Relaxed structures from a DFT study of Bi at the Σ13 (510)[001] symmetric tilt grain boundary in bcc Mo

They can include metastable forms and reference structures, such as a clean host or a free molecule. Learned potentials proposed many of the starting structures, and made any amorphous part.

A periodic cell (1 Bi and 125 Mo atoms), relaxed in r2SCAN with the first 18 atoms held:
126
Lattice="4.7262 8.0329 0 -4.7262 8.0329 0 0 0 26.3832" pbc="T T T"
Mo -3.151 6.823 0
Mo 0 6.823 0
Mo 3.151 6.823 0
Mo -3.151 9.971 0
Mo 0 9.97 0
Mo 3.151 9.97 0
Mo 0 3.778 1.269
Mo -1.575 11.81 1.269
Mo 1.575 11.81 1.269
Mo 0 0.577 1.606
Mo -1.575 8.61 1.606
Mo 1.575 8.61 1.606
Mo 0 0.577 24.777
Mo -1.575 8.61 24.777
Mo 1.575 8.61 24.777
Mo 0 3.778 25.114
Mo -1.575 11.81 25.114
Mo 1.575 11.81 25.114
Mo -1.576 5.63 2.179
Mo 1.575 5.63 2.18
Mo -0.001 13.663 2.181
Mo -3.151 10.489 2.964
Mo 0 10.49 2.968
Mo 3.15 10.491 2.968
Mo -3.151 7.405 3.442
Mo 0 7.406 3.438
Mo 3.15 7.406 3.437
Mo -0.001 4.345 4.156
Mo -1.574 12.378 4.156
Mo 1.575 12.377 4.152
Mo -0.001 1.218 4.719
Mo -1.574 9.25 4.719
Mo 1.576 9.252 4.724
Mo -1.576 6.176 5.308
Mo 1.576 6.179 5.309
Mo 0.001 14.209 5.309
Mo -1.577 3.083 5.973
Mo 1.575 3.081 5.959
Mo 0 11.115 5.972
Mo -3.151 8.029 6.574
Mo 0 8.026 6.568
Mo 3.15 8.027 6.567
Mo -0.001 4.946 7.183
Mo -1.576 12.979 7.183
Mo 1.575 12.979 7.175
Mo -0.006 1.844 7.803
Mo -1.572 9.878 7.802
Mo 1.574 9.877 7.835
Mo -1.573 6.793 8.411
Mo 1.575 6.803 8.429
Mo -0.004 14.826 8.412
Mo -1.576 3.68 9.004
Mo 1.574 3.676 8.966
Mo 0 11.713 9.002
Mo -3.153 8.626 9.667
Mo 0.006 8.644 9.693
Mo 3.142 8.644 9.694
Mo -3.153 5.548 10.197
Mo -0.002 5.577 10.205
Mo 3.147 5.578 10.204
Mo -0.029 2.422 10.855
Mo -1.555 10.456 10.852
Mo 1.571 10.421 10.974
Mo -1.551 7.43 11.521
Mo -0.024 15.463 11.523
Mo 1.576 7.455 11.59
Mo -1.591 4.234 11.93
Mo 1.568 4.299 11.88
Mo -0.002 12.267 11.927
Mo -3.149 6.114 13.192
Mo -0.008 6.076 13.192
Mo 3.165 6.074 13.192
Mo 0.031 9.24 13.191
Mo 3.123 9.236 13.197
Bi -3.147 9.469 13.192
Mo -1.57 4.237 14.458
Mo 1.586 4.299 14.505
Mo 0.019 12.269 14.456
Mo 1.582 7.456 14.794
Mo -1.545 7.432 14.862
Mo -0.019 15.463 14.862
Mo 1.584 10.422 15.409
Mo -0.017 2.422 15.529
Mo -1.542 10.458 15.531
Mo -3.144 5.549 16.187
Mo 0.007 5.578 16.18
Mo 3.156 5.578 16.18
Mo -3.145 8.627 16.716
Mo 0.012 8.645 16.691
Mo 3.149 8.645 16.69
Mo -1.569 3.682 17.383
Mo 1.581 3.678 17.419
Mo 0.006 11.714 17.383
Mo -1.568 6.796 17.973
Mo 1.58 6.806 17.956
Mo 0.002 14.829 17.973
Mo 1.58 9.879 18.549
Mo 0 1.846 18.58
Mo -1.567 9.879 18.582
Mo 0.004 4.947 19.201
Mo -1.572 12.98 19.2
Mo 1.579 12.98 19.208
Mo -3.147 8.03 19.81
Mo 0.005 8.027 19.816
Mo 3.154 8.027 19.816
Mo -1.572 3.084 20.412
Mo 1.58 3.082 20.426
Mo 0.005 11.117 20.412
Mo -1.572 6.177 21.077
Mo 1.579 6.18 21.075
Mo 0.005 14.209 21.076
Mo 0.003 1.217 21.664
Mo -1.571 9.25 21.665
Mo 1.579 9.252 21.66
Mo 0.002 4.346 22.227
Mo -1.572 12.379 22.227
Mo 1.578 12.378 22.231
Mo -3.148 7.406 22.943
Mo 0.003 7.407 22.947
Mo 3.153 7.407 22.947
Mo -3.149 10.49 23.42
Mo 0.002 10.491 23.415
Mo 3.153 10.492 23.415
Mo -1.574 5.631 24.206
Mo 1.577 5.63 24.204
Mo 0.001 13.663 24.204

A periodic cell (1 Bi and 125 Mo atoms), relaxed in r2SCAN with the first 18 atoms held:
126
Lattice="4.7262 8.0329 0 -4.7262 8.0329 0 0 0 26.3832" pbc="T T T"
Mo -3.151 6.823 0
Mo 0 6.823 0
Mo 3.151 6.823 0
Mo -3.151 9.971 0
Mo 0 9.97 0
Mo 3.151 9.97 0
Mo 0 3.778 1.269
Mo -1.575 11.81 1.269
Mo 1.575 11.81 1.269
Mo 0 0.577 1.606
Mo -1.575 8.61 1.606
Mo 1.575 8.61 1.606
Mo 0 0.577 24.777
Mo -1.575 8.61 24.777
Mo 1.575 8.61 24.777
Mo 0 3.778 25.114
Mo -1.575 11.81 25.114
Mo 1.575 11.81 25.114
Mo -1.576 5.632 2.181
Mo 1.575 5.631 2.184
Mo 0 13.664 2.178
Mo -3.152 10.495 2.969
Mo 0 10.496 2.969
Mo 3.151 10.496 2.97
Mo -3.151 7.412 3.441
Mo 0 7.412 3.445
Mo 3.151 7.413 3.441
Mo 0 4.354 4.156
Mo -1.575 12.386 4.162
Mo 1.576 12.387 4.163
Mo 0 1.235 4.732
Mo -1.574 9.262 4.723
Mo 1.574 9.262 4.723
Mo -1.575 6.188 5.318
Mo 1.574 6.188 5.318
Mo 0 14.223 5.305
Mo -1.578 3.095 5.969
Mo 1.577 3.095 5.968
Mo -0.001 11.127 5.98
Mo -3.15 8.033 6.561
Mo -0.001 8.046 6.574
Mo 3.149 8.032 6.562
Mo -0.001 4.96 7.183
Mo -1.579 12.985 7.188
Mo 1.577 12.986 7.187
Mo -0.002 1.87 7.819
Mo -1.574 9.896 7.829
Mo 1.57 9.897 7.83
Mo -1.57 6.827 8.423
Mo 1.567 6.827 8.422
Mo -0.001 14.841 8.406
Mo -1.584 3.712 8.992
Mo 1.58 3.713 8.991
Mo -0.002 11.73 9.007
Mo -3.118 8.624 9.63
Mo 3.115 8.624 9.63
Mo -0.002 8.669 9.724
Mo -3.159 5.596 10.204
Mo -0.003 5.627 10.185
Mo 3.153 5.597 10.203
Mo -1.574 10.463 10.961
Mo 1.564 10.461 10.96
Bi -0.004 2.242 11.302
Mo -1.576 7.495 11.593
Mo 1.576 7.496 11.595
Mo 0.001 15.448 11.567
Mo -1.644 4.372 11.9
Mo 1.63 4.373 11.899
Mo -0.008 12.291 11.913
Mo -3.163 6.097 13.21
Mo 0.003 6.114 13.197
Mo 3.168 6.096 13.21
Mo 0.002 9.272 13.155
Mo -3.066 9.215 13.497
Mo 3.069 9.212 13.499
Mo -1.554 4.262 14.461
Mo 1.577 4.261 14.46
Mo 0.01 12.281 14.455
Mo -1.564 7.447 14.828
Mo 1.575 7.444 14.83
Mo 0.005 15.479 14.858
Mo 0.008 2.413 15.448
Mo -1.568 10.437 15.429
Mo 1.583 10.436 15.428
Mo -3.143 5.556 16.182
Mo 0.006 5.558 16.185
Mo 3.155 5.556 16.182
Mo -3.144 8.643 16.698
Mo 0.005 8.647 16.677
Mo 3.155 8.643 16.698
Mo -1.569 3.682 17.385
Mo 1.579 3.682 17.384
Mo 0.005 11.708 17.384
Mo -1.571 6.798 17.957
Mo 1.58 6.798 17.957
Mo 0.004 14.832 17.959
Mo 0.004 1.843 18.555
Mo -1.571 9.877 18.553
Mo 1.58 9.877 18.553
Mo 0.004 4.941 19.203
Mo -1.571 12.973 19.199
Mo 1.579 12.974 19.198
Mo -3.147 8.024 19.813
Mo 0.004 8.024 19.806
Mo 3.154 8.024 19.813
Mo -1.572 3.08 20.411
Mo 1.58 3.08 20.411
Mo 0.004 11.111 20.412
Mo -1.571 6.175 21.071
Mo 1.579 6.175 21.071
Mo 0.004 14.207 21.071
Mo 0.004 1.216 21.658
Mo -1.571 9.249 21.659
Mo 1.579 9.249 21.658
Mo 0.003 4.341 22.226
Mo -1.573 12.375 22.223
Mo 1.578 12.375 22.223
Mo -3.148 7.405 22.942
Mo 0.002 7.405 22.942
Mo 3.153 7.405 22.942
Mo -3.148 10.488 23.414
Mo 0.002 10.489 23.415
Mo 3.152 10.489 23.415
Mo -1.575 5.629 24.202
Mo 1.577 5.629 24.202
Mo 0.002 13.662 24.202

A periodic cell (1 Bi and 125 Mo atoms), relaxed in r2SCAN with the first 18 atoms held:
126
Lattice="4.7262 8.0329 0 -4.7262 8.0329 0 0 0 26.3832" pbc="T T T"
Mo -3.151 6.823 0
Mo 0 6.823 0
Mo 3.151 6.823 0
Mo -3.151 9.971 0
Mo 0 9.97 0
Mo 3.151 9.97 0
Mo 0 3.778 1.269
Mo -1.575 11.81 1.269
Mo 1.575 11.81 1.269
Mo 0 0.577 1.606
Mo -1.575 8.61 1.606
Mo 1.575 8.61 1.606
Mo 0 0.577 24.777
Mo -1.575 8.61 24.777
Mo 1.575 8.61 24.777
Mo 0 3.778 25.114
Mo -1.575 11.81 25.114
Mo 1.575 11.81 25.114
Mo -1.574 5.626 2.188
Mo 1.576 5.628 2.18
Mo 0 13.659 2.186
Mo -3.15 10.488 2.973
Mo 0.001 10.485 2.967
Mo 3.151 10.485 2.967
Mo -3.15 7.4 3.434
Mo 0.002 7.399 3.442
Mo 3.152 7.4 3.442
Mo 0.002 4.336 4.162
Mo -1.575 12.37 4.162
Mo 1.577 12.37 4.16
Mo 0.003 1.209 4.721
Mo -1.576 9.242 4.721
Mo 1.577 9.243 4.725
Mo -1.573 6.166 5.321
Mo 1.576 6.165 5.309
Mo 0 14.199 5.319
Mo -1.575 3.068 5.972
Mo 1.575 3.08 5.994
Mo 0 11.102 5.971
Mo -3.15 8.018 6.563
Mo 0 8.01 6.574
Mo 3.153 8.01 6.573
Mo 0.004 4.928 7.192
Mo -1.577 12.962 7.193
Mo 1.577 12.961 7.191
Mo -0.001 1.819 7.806
Mo -1.573 9.852 7.806
Mo 1.576 9.867 7.826
Mo -1.58 6.782 8.429
Mo 1.577 6.779 8.42
Mo 0.006 14.816 8.429
Mo -1.579 3.669 8.995
Mo 1.576 3.661 9.046
Mo 0.005 11.701 8.993
Mo -3.15 8.606 9.684
Mo 0.015 8.621 9.681
Mo 3.137 8.623 9.68
Mo -3.152 5.532 10.219
Mo -0.029 5.586 10.207
Mo 3.178 5.589 10.205
Mo -0.089 2.292 10.841
Mo -1.486 10.326 10.841
Mo 1.574 10.391 10.956
Mo -1.59 7.457 11.574
Mo 1.578 7.468 11.559
Mo 0.019 15.493 11.576
Mo -1.62 4.189 11.933
Mo 0.039 12.23 11.928
Bi 1.576 4.091 12.026
Mo -3.148 6.102 13.191
Mo -0.026 6.172 13.199
Mo 3.182 6.174 13.199
Mo -3.15 9.21 13.329
Mo 0.009 9.32 13.275
Mo 3.143 9.322 13.28
Mo -1.554 4.31 14.468
Mo -0.01 12.341 14.466
Mo 1.579 4.359 14.63
Mo -1.581 7.497 14.804
Mo 1.58 7.516 14.805
Mo 0.015 15.528 14.806
Mo 0.002 2.447 15.432
Mo -1.568 10.481 15.429
Mo 1.58 10.496 15.402
Mo -3.148 5.616 16.18
Mo 0.002 5.624 16.206
Mo 3.156 5.624 16.205
Mo -3.147 8.703 16.688
Mo 0.005 8.696 16.661
Mo 3.152 8.695 16.662
Mo -1.573 3.722 17.384
Mo 1.578 3.724 17.435
Mo 0.003 11.755 17.384
Mo -1.576 6.849 17.955
Mo 1.578 6.853 17.957
Mo 0.006 14.881 17.955
Mo 0.002 1.88 18.549
Mo -1.572 9.913 18.548
Mo 1.578 9.917 18.543
Mo -0.001 4.979 19.207
Mo -1.57 13.012 19.206
Mo 1.578 13.01 19.197
Mo -3.149 8.056 19.808
Mo 0.002 8.061 19.807
Mo 3.153 8.062 19.808
Mo -1.574 3.111 20.411
Mo 1.578 3.106 20.423
Mo 0.005 11.143 20.412
Mo -1.573 6.204 21.07
Mo 1.579 6.205 21.069
Mo 0.004 14.236 21.07
Mo 0.001 1.241 21.656
Mo -1.571 9.274 21.655
Mo 1.578 9.275 21.655
Mo 0.001 4.364 22.227
Mo -1.573 12.396 22.226
Mo 1.577 12.396 22.222
Mo -3.149 7.419 22.937
Mo 0.001 7.42 22.94
Mo 3.152 7.421 22.94
Mo -3.149 10.501 23.417
Mo 0.002 10.502 23.414
Mo 3.152 10.502 23.414
Mo -1.575 5.634 24.201
Mo 1.577 5.635 24.2
Mo 0.001 13.666 24.199

A periodic cell (1 Bi and 126 Mo atoms), relaxed in r2SCAN with the first 18 atoms held:
127
Lattice="4.7262 8.0329 0 -4.7262 8.0329 0 0 0 26.3832" pbc="T T T"
Mo -3.151 6.823 0
Mo 0 6.823 0
Mo 3.151 6.823 0
Mo -3.151 9.971 0
Mo 0 9.97 0
Mo 3.151 9.97 0
Mo 0 3.778 1.269
Mo -1.575 11.81 1.269
Mo 1.575 11.81 1.269
Mo 0 0.577 1.606
Mo -1.575 8.61 1.606
Mo 1.575 8.61 1.606
Mo 0 0.577 24.777
Mo -1.575 8.61 24.777
Mo 1.575 8.61 24.777
Mo 0 3.778 25.114
Mo -1.575 11.81 25.114
Mo 1.575 11.81 25.114
Mo -1.575 5.632 2.154
Mo 1.576 5.633 2.154
Mo 0 13.665 2.153
Mo -3.15 10.489 2.947
Mo 3.152 10.488 2.949
Mo 0.001 10.492 2.95
Mo -3.149 7.405 3.413
Mo 0.002 7.407 3.41
Mo 3.151 7.407 3.412
Mo 0.002 4.353 4.125
Mo -1.573 12.385 4.128
Mo 1.576 12.381 4.124
Mo 0 1.22 4.683
Mo -1.573 9.254 4.687
Mo 1.576 9.254 4.689
Mo -1.576 6.181 5.264
Mo 1.579 6.184 5.268
Mo 0.002 14.216 5.266
Mo -1.575 3.089 5.921
Mo 1.579 3.089 5.916
Mo 0.002 11.125 5.932
Mo -3.147 8.035 6.526
Mo 0.004 8.034 6.521
Mo 3.153 8.034 6.524
Mo 0.003 4.958 7.129
Mo -1.57 12.991 7.144
Mo 1.577 12.99 7.134
Mo 0 1.851 7.732
Mo -1.571 9.886 7.744
Mo 1.573 9.886 7.759
Mo -1.575 6.805 8.34
Mo 1.583 6.817 8.361
Mo 0.003 14.841 8.36
Mo -1.581 3.7 8.914
Mo 1.587 3.705 8.9
Mo -0.004 11.731 8.956
Mo 0.003 8.642 9.62
Mo -3.148 8.651 9.599
Mo 3.141 8.659 9.628
Mo 0.014 5.567 10.138
Mo -3.164 5.582 10.151
Mo 3.179 5.62 10.164
Mo -0.023 2.459 10.7
Mo -1.563 10.484 10.77
Mo 1.548 10.455 10.833
Mo -1.505 7.348 11.387
Mo 1.565 7.441 11.497
Mo 0.003 15.508 11.491
Mo -1.651 4.29 11.838
Mo 1.636 4.371 11.794
Mo -0.009 12.279 11.923
Mo 2.699 9.31 13.148
Mo 0.058 2.704 13.207
Mo -3.17 6.094 13.193
Mo 0.007 6.053 13.192
Mo 3.166 6.149 13.193
Bi -2.613 9.128 13.178
Mo 0.241 9.426 13.235
Mo -1.659 4.299 14.549
Mo -0.022 12.296 14.471
Mo 1.626 4.381 14.594
Mo 1.563 7.452 14.884
Mo -0.002 15.521 14.886
Mo -1.514 7.357 14.992
Mo 1.544 10.464 15.547
Mo -1.577 10.488 15.605
Mo -0.032 2.466 15.698
Mo -3.168 5.589 16.235
Mo 0.007 5.577 16.247
Mo 3.172 5.629 16.223
Mo -3.152 8.655 16.786
Mo -0.003 8.652 16.755
Mo 3.135 8.663 16.76
Mo -0.01 11.737 17.428
Mo -1.588 3.706 17.473
Mo 1.583 3.713 17.486
Mo -1.579 6.813 18.043
Mo 1.578 6.826 18.022
Mo 0 14.848 18.024
Mo -1.573 9.892 18.637
Mo 1.567 9.892 18.624
Mo -0.003 1.857 18.656
Mo -1.575 12.996 19.241
Mo 1.572 12.995 19.25
Mo -0.002 4.965 19.254
Mo -3.15 8.039 19.858
Mo 0 8.039 19.862
Mo 3.149 8.039 19.86
Mo -1.578 3.093 20.464
Mo 1.577 3.093 20.468
Mo 0 11.13 20.451
Mo -1.577 6.185 21.12
Mo 1.576 6.187 21.116
Mo 0 14.218 21.117
Mo -0.002 1.222 21.701
Mo -1.576 9.257 21.696
Mo 1.573 9.256 21.695
Mo 0.001 4.355 22.259
Mo -1.575 12.387 22.256
Mo 1.574 12.385 22.258
Mo -3.15 7.407 22.971
Mo 0.002 7.409 22.973
Mo 3.15 7.409 22.972
Mo -3.15 10.491 23.437
Mo 0.001 10.493 23.433
Mo 3.151 10.491 23.434
Mo -1.576 5.633 24.231
Mo 1.575 5.633 24.23
Mo -0.001 13.666 24.229

A periodic cell (1 Bi and 125 Mo atoms), relaxed in r2SCAN with the first 18 atoms held:
126
Lattice="4.7262 8.0329 0 -4.7262 8.0329 0 0 0 26.3832" pbc="T T T"
Mo -3.151 6.823 0
Mo 0 6.823 0
Mo 3.151 6.823 0
Mo -3.151 9.971 0
Mo 0 9.97 0
Mo 3.151 9.97 0
Mo 0 3.778 1.269
Mo -1.575 11.81 1.269
Mo 1.575 11.81 1.269
Mo 0 0.577 1.606
Mo -1.575 8.61 1.606
Mo 1.575 8.61 1.606
Mo 0 0.577 24.777
Mo -1.575 8.61 24.777
Mo 1.575 8.61 24.777
Mo 0 3.778 25.114
Mo -1.575 11.81 25.114
Mo 1.575 11.81 25.114
Mo -1.577 5.631 2.176
Mo 1.575 5.63 2.181
Mo 0.001 13.664 2.176
Mo -3.151 10.491 2.962
Mo -0.001 10.493 2.97
Mo 3.151 10.493 2.969
Mo -3.151 7.407 3.44
Mo -0.001 7.406 3.437
Mo 3.15 7.406 3.437
Mo 0 4.346 4.157
Mo -1.578 12.378 4.157
Mo 1.574 12.382 4.157
Mo -0.001 1.222 4.726
Mo -1.576 9.255 4.726
Mo 1.574 9.255 4.713
Mo -1.577 6.178 5.309
Mo 1.574 6.187 5.314
Mo -0.001 14.21 5.308
Mo -1.578 3.087 5.976
Mo 1.573 3.093 5.966
Mo -0.002 11.119 5.977
Mo -3.153 8.029 6.573
Mo -0.003 8.025 6.551
Mo 3.151 8.027 6.552
Mo -0.004 4.942 7.178
Mo -1.575 12.976 7.177
Mo 1.573 12.981 7.191
Mo 0.007 1.855 7.829
Mo -1.588 9.888 7.829
Mo 1.572 9.878 7.795
Mo -1.588 6.801 8.419
Mo 1.573 6.777 8.412
Mo 0.007 14.834 8.418
Mo -1.575 3.705 9.009
Mo 1.573 3.68 9.005
Mo -0.006 11.738 9.009
Mo -0.047 8.672 9.595
Mo 3.192 8.672 9.593
Mo -3.154 8.645 9.703
Mo -3.155 5.556 10.223
Mo -0.024 5.555 10.189
Mo 3.165 5.555 10.189
Mo 1.569 10.485 10.92
Mo -0.002 2.387 10.965
Mo -1.585 10.419 10.965
Mo -1.589 7.448 11.571
Mo 0.013 15.483 11.57
Bi 1.576 7.726 11.708
Mo -1.563 4.218 11.947
Mo 1.568 4.229 11.89
Mo -0.03 12.252 11.945
Mo -3.149 6.106 13.192
Mo -0.041 6.077 13.237
Mo 3.195 6.076 13.236
Mo -3.151 9.279 13.161
Mo -0.097 9.418 13.486
Mo 3.249 9.422 13.487
Mo 1.583 4.268 14.442
Mo -1.595 4.294 14.5
Mo 0.041 12.329 14.496
Mo -1.581 7.472 14.824
Mo 0.016 15.505 14.823
Mo 1.58 7.467 14.865
Mo 0.007 2.437 15.434
Mo -1.569 10.47 15.433
Mo 1.582 10.472 15.472
Mo -3.146 5.604 16.204
Mo 0.006 5.579 16.194
Mo 3.155 5.579 16.193
Mo -3.146 8.67 16.676
Mo 0.004 8.668 16.697
Mo 3.157 8.667 16.698
Mo -1.569 3.706 17.404
Mo 1.58 3.702 17.387
Mo 0.004 11.739 17.403
Mo -1.569 6.823 17.963
Mo 1.579 6.824 17.956
Mo 0.002 14.856 17.963
Mo 0.004 1.863 18.556
Mo -1.572 9.896 18.556
Mo 1.579 9.896 18.567
Mo 0.006 4.96 19.204
Mo -1.574 12.993 19.204
Mo 1.579 12.994 19.212
Mo -3.147 8.043 19.809
Mo 0.003 8.041 19.815
Mo 3.154 8.041 19.815
Mo -1.571 3.094 20.42
Mo 1.579 3.094 20.418
Mo 0.004 11.127 20.419
Mo -1.573 6.189 21.075
Mo 1.579 6.188 21.072
Mo 0.003 14.222 21.075
Mo 0.004 1.229 21.66
Mo -1.573 9.262 21.661
Mo 1.579 9.262 21.662
Mo 0.003 4.354 22.226
Mo -1.573 12.387 22.226
Mo 1.578 12.386 22.229
Mo -3.148 7.413 22.944
Mo 0.002 7.412 22.943
Mo 3.153 7.413 22.943
Mo -3.149 10.496 23.417
Mo 0.001 10.495 23.417
Mo 3.153 10.495 23.417
Mo -1.574 5.632 24.204
Mo 1.577 5.632 24.201
Mo 0.001 13.665 24.203

A periodic cell (1 Bi and 125 Mo atoms), relaxed in r2SCAN with the first 18 atoms held:
126
Lattice="4.7262 8.0329 0 -4.7262 8.0329 0 0 0 26.3832" pbc="T T T"
Mo -3.151 6.823 0
Mo 0 6.823 0
Mo 3.151 6.823 0
Mo -3.151 9.971 0
Mo 0 9.97 0
Mo 3.151 9.97 0
Mo 0 3.778 1.269
Mo -1.575 11.81 1.269
Mo 1.575 11.81 1.269
Mo 0 0.577 1.606
Mo -1.575 8.61 1.606
Mo 1.575 8.61 1.606
Mo 0 0.577 24.777
Mo -1.575 8.61 24.777
Mo 1.575 8.61 24.777
Mo 0 3.778 25.114
Mo -1.575 11.81 25.114
Mo 1.575 11.81 25.114
Mo -1.575 5.63 2.183
Mo 1.576 5.628 2.186
Mo 0.002 13.663 2.184
Mo -3.151 10.49 2.964
Mo -0.001 10.489 2.974
Mo 3.153 10.49 2.974
Mo 0 7.405 3.444
Mo 3.152 7.405 3.443
Mo -3.151 7.412 3.453
Mo 0 4.343 4.166
Mo -1.576 12.376 4.166
Mo 1.575 12.384 4.154
Mo -0.002 1.219 4.721
Mo -1.573 9.252 4.721
Mo 1.576 9.256 4.735
Mo -1.573 6.171 5.308
Mo 1.574 6.176 5.325
Mo -0.004 14.204 5.308
Mo -1.583 3.083 5.985
Mo 1.575 3.077 5.967
Mo 0.006 11.116 5.984
Mo -3.152 8.014 6.564
Mo 0.013 8.027 6.573
Mo 3.136 8.026 6.573
Mo 0.005 4.949 7.193
Mo -1.582 12.982 7.193
Mo 1.575 12.957 7.189
Mo -0.054 1.882 7.789
Mo -1.527 9.916 7.79
Mo 1.573 9.876 7.855
Mo -1.519 6.747 8.393
Mo -0.059 14.78 8.393
Mo 1.574 6.79 8.451
Mo -1.585 3.682 9.03
Mo 1.573 3.683 9.028
Mo 0.004 11.716 9.031
Bi -3.153 8.642 9.727
Mo 0.024 8.651 9.738
Mo 3.123 8.65 9.739
Mo -3.156 5.588 10.216
Mo 0.003 5.559 10.232
Mo 3.138 5.559 10.231
Mo 1.57 10.453 10.992
Mo -0.069 2.441 11.081
Mo -1.519 10.474 11.084
Mo 1.576 7.452 11.592
Mo -1.514 7.448 11.677
Mo -0.059 15.479 11.677
Mo -1.607 4.273 11.947
Mo 0.013 12.304 11.947
Mo 1.565 4.253 11.957
Mo -3.149 6.123 13.234
Mo 0.011 6.101 13.22
Mo 3.144 6.101 13.22
Mo 0.002 9.267 13.198
Mo 3.153 9.267 13.198
Mo -3.151 9.284 13.387
Mo -1.558 4.251 14.476
Mo 1.589 4.267 14.496
Mo 0.01 12.285 14.478
Mo -1.565 7.451 14.845
Mo 1.582 7.468 14.823
Mo 0.002 15.483 14.846
Mo 0.015 2.407 15.414
Mo -1.571 10.441 15.414
Mo 1.586 10.442 15.417
Mo -3.143 5.57 16.194
Mo 0.005 5.574 16.194
Mo 3.16 5.574 16.194
Mo -3.145 8.655 16.677
Mo 0.008 8.658 16.674
Mo 3.155 8.658 16.675
Mo -1.57 3.686 17.383
Mo 1.581 3.689 17.391
Mo 0.007 11.719 17.383
Mo -1.569 6.81 17.958
Mo 1.581 6.813 17.953
Mo 0.005 14.843 17.958
Mo 0.005 1.852 18.543
Mo -1.569 9.885 18.543
Mo 1.581 9.884 18.544
Mo 0.004 4.949 19.201
Mo -1.571 12.982 19.201
Mo 1.58 12.98 19.198
Mo -3.146 8.03 19.807
Mo 0.006 8.033 19.806
Mo 3.156 8.033 19.806
Mo -1.57 3.084 20.409
Mo 1.581 3.083 20.41
Mo 0.005 11.116 20.41
Mo -1.571 6.18 21.069
Mo 1.58 6.179 21.068
Mo 0.005 14.213 21.069
Mo 0.004 1.221 21.654
Mo -1.572 9.254 21.654
Mo 1.579 9.255 21.654
Mo 0.004 4.346 22.223
Mo -1.571 12.379 22.224
Mo 1.58 12.38 22.223
Mo -3.148 7.409 22.94
Mo 0.002 7.409 22.939
Mo 3.153 7.409 22.94
Mo -3.149 10.491 23.414
Mo 0.002 10.491 23.413
Mo 3.154 10.492 23.414
Mo -1.574 5.631 24.2
Mo 1.577 5.63 24.198
Mo 0.001 13.664 24.199

A periodic cell (1 Bi and 125 Mo atoms), relaxed in r2SCAN with the first 18 atoms held:
126
Lattice="4.7262 8.0329 0 -4.7262 8.0329 0 0 0 26.3832" pbc="T T T"
Mo -3.151 6.823 0
Mo 0 6.823 0
Mo 3.151 6.823 0
Mo -3.151 9.971 0
Mo 0 9.97 0
Mo 3.151 9.97 0
Mo 0 3.778 1.269
Mo -1.575 11.81 1.269
Mo 1.575 11.81 1.269
Mo 0 0.577 1.606
Mo -1.575 8.61 1.606
Mo 1.575 8.61 1.606
Mo 0 0.577 24.777
Mo -1.575 8.61 24.777
Mo 1.575 8.61 24.777
Mo 0 3.778 25.114
Mo -1.575 11.81 25.114
Mo 1.575 11.81 25.114
Mo -1.575 5.63 2.188
Mo 1.576 5.63 2.188
Mo 0 13.664 2.186
Mo -3.152 10.493 2.973
Mo -0.001 10.494 2.972
Mo 3.151 10.493 2.973
Mo -3.151 7.409 3.449
Mo 0 7.409 3.444
Mo 3.15 7.409 3.448
Mo 0 4.348 4.168
Mo -1.576 12.381 4.161
Mo 1.574 12.38 4.161
Mo 0 1.222 4.727
Mo -1.576 9.256 4.731
Mo 1.576 9.256 4.731
Mo -1.576 6.181 5.322
Mo 1.573 6.18 5.323
Mo -0.001 14.215 5.319
Mo -1.576 3.085 5.982
Mo 1.571 3.084 5.982
Mo -0.002 11.12 5.977
Mo -3.15 8.032 6.586
Mo -0.002 8.03 6.576
Mo 3.147 8.032 6.586
Mo -0.002 4.959 7.212
Mo -1.58 12.982 7.188
Mo 1.576 12.982 7.188
Mo -0.003 1.856 7.832
Mo -1.578 9.883 7.838
Mo 1.572 9.883 7.837
Mo -1.573 6.807 8.438
Mo 1.568 6.807 8.438
Mo -0.003 14.84 8.437
Mo -1.58 3.691 9.006
Mo 1.572 3.691 9.007
Mo -0.003 11.729 9.002
Mo -0.003 8.648 9.691
Mo -3.163 8.661 9.71
Mo 3.158 8.662 9.71
Mo -3.165 5.573 10.201
Mo -0.005 5.556 10.246
Mo 3.156 5.575 10.201
Mo -1.572 10.44 10.939
Mo 1.559 10.441 10.938
Mo -0.005 2.381 10.968
Mo -1.639 7.528 11.537
Mo 1.638 7.529 11.536
Mo -0.001 15.487 11.576
Mo -1.646 4.177 11.903
Mo 1.631 4.178 11.9
Mo -0.009 12.261 11.918
Mo -3.191 6.083 13.192
Bi 0.001 6.07 13.191
Mo 3.192 6.084 13.192
Mo -3.161 9.257 13.195
Mo 3.161 9.258 13.191
Mo 0.001 9.357 13.193
Mo -1.632 4.179 14.484
Mo 1.646 4.181 14.482
Mo 0.01 12.263 14.464
Mo -1.634 7.528 14.848
Mo 1.641 7.53 14.846
Mo 0.005 15.488 14.807
Mo 0.006 2.382 15.414
Mo -1.559 10.441 15.442
Mo 1.571 10.44 15.444
Mo 0.005 5.556 16.138
Mo -3.157 5.574 16.184
Mo 3.165 5.574 16.183
Mo 0.003 8.648 16.693
Mo -3.157 8.661 16.673
Mo 3.164 8.661 16.674
Mo -1.572 3.691 17.377
Mo 1.58 3.692 17.377
Mo 0.004 11.729 17.381
Mo -1.567 6.808 17.947
Mo 1.574 6.808 17.946
Mo 0.003 14.842 17.947
Mo -1.573 9.884 18.544
Mo 1.578 9.884 18.546
Mo 0.003 1.857 18.551
Mo 0.003 4.959 19.171
Mo -1.576 12.982 19.195
Mo 1.581 12.982 19.196
Mo -3.145 8.032 19.797
Mo 0.004 8.031 19.808
Mo 3.152 8.032 19.797
Mo -1.571 3.084 20.402
Mo 1.577 3.084 20.402
Mo 0.003 11.12 20.407
Mo -1.572 6.181 21.061
Mo 1.577 6.18 21.06
Mo 0.003 14.215 21.065
Mo 0.003 1.221 21.656
Mo -1.573 9.256 21.652
Mo 1.578 9.255 21.652
Mo 0.003 4.348 22.214
Mo -1.573 12.381 22.222
Mo 1.578 12.381 22.222
Mo -3.149 7.41 22.935
Mo 0.002 7.409 22.94
Mo 3.152 7.41 22.935
Mo -3.15 10.493 23.411
Mo 0.002 10.494 23.411
Mo 3.154 10.494 23.411
Mo -1.574 5.63 24.195
Mo 1.577 5.63 24.194
Mo 0.001 13.664 24.198
